At the SOGGA level, Bi2In2S2SeTe3 (Imm2) (remark: doubtful: it includes the strain energy of another functional's geometry) shows an energy of mixing from In4S2SeTe3 and Bi4S2SeTe3 in the Imm2 structure of 21.69 meV/atom. According to SOGGA, InBi3S2SeTe3 (Imm2) (remark: doubtful: it includes the strain energy of another functional's geometry) has an energy of mixing from In4S2SeTe3 and Bi4S2SeTe3 in the Imm2 structure of -3.940 meV/atom.